Calculated properties

r2SCAN on r2SCAN+rVV10 geometries run on 0.25 ML O(fcc)/Ir(111)-(2×2), surface Ir atom (bonded to H and 9 Ir; 1.2 Å below the adsorbate-free surface's top heavy atom) beside intact adsorbed SiH2Cl2, at a coverage of 0.98/nm² (remark: at best metastable, as a reacted form is lower) finished: ground-state Bader charge of Ir = -0.04 e, QTAIM charge of Ir in the presence of the core hole, including the hole's charge = -0.20 e